We ran HSE06 hybrid DFT on Al on Zr's site next to Y on Hf's site in HfZrO4 (Pc) (polar orthorhombic phase, Hf and Zr in alternate (001) planes, charge -1, spin 1/2, about C1 symmetry, nucleus: Y with 7 O at 2.14 to 2.43 Å, part of the defect, 2.43 Å from the atom with the most spin) (remark: this charge is never the stable one; the isotropic part lacks core polarization) and found that its ⁸⁹Y principal hyperfine coupling constant (smallest in magnitude) is 0.16 MHz, its intermediate-magnitude principal value of the ⁸⁹Y hyperfine tensor is 1.59 MHz and its ⁸⁹Y HFC principal value (largest in magnitude) is 1.71 MHz. When the calcium-nitrogen pair (Ca_Y–N_O) in cubic yttrium oxide (Ia-3, cubic) (charge +1, spin 1/2, on the Y site with 6 O at a mean 2.28 Å, about C1 symmetry, nucleus: Y with 6 O at 2.18 to 2.52 Å, 3.36 Å from the atom with the most spin) is calculated with HSE06 hybrid DFT (remark: the isotropic part lacks core polarization), the ⁸⁹Y principal hyperfine coupling constant (smallest in magnitude) is -4.59 MHz, the intermediate-magnitude principal value of the ⁸⁹Y hyperfine tensor is -4.64 MHz and the ⁸⁹Y HFC principal value (largest in magnitude) is -7.25 MHz. We ran HSE06 hybrid DFT on the yttrium-yttrium pair (Y_La–Y_La) in hexagonal lanthanum oxide (P-3m1, trigonal) (charge -1, spin 1/2, about C1 symmetry, nucleus: Y with 7 O at 2.22 to 2.95 Å, part of the defect, 5.26 Å from the atom with the most spin) (remark: the defect's images may have set the spin's place; the isotropic part lacks core polarization) and found that its ⁸⁹Y principal hyperfine coupling constant (smallest in magnitude) is 0.77 MHz, its intermediate-magnitude principal value of the ⁸⁹Y hyperfine tensor is 2.39 MHz and its ⁸⁹Y HFC principal value (largest in magnitude) is 2.68 MHz.